First-principles data

We ran HSE on a two-dimensional structure of ZrBr2 and found that its CBM depth below vacuum is 3.61 eV.